DFT-r2SCAN predicts that FeRhSn4 [I422] has a mean atomic volume of 19.7 Å³ per atom. DFT-r2SCAN predicts that Ca2ScVO6 [P21/c] has a mean atomic volume of 11.4 Å³ per atom.